B4 zinc monoxide, complex formed by substitutional Ag on the Zn site and substitutional N on the O site, charge 0, spin 1, about C1 symmetry, nucleus: Zn with 3 O at 1.95 to 1.98 Å and 1 N at 1.98 Å, 1.98 Å from the atom with the most spin / HSE06 (remark: the ground state is unsure; the isotropic part lacks core polarization) / isotropic hyperfine coupling constant of ⁶⁷Zn: -10.9 MHz / axial hyperfine parameter b(⁶⁷Zn) (where A∥ = a + 2b): 2.11 MHz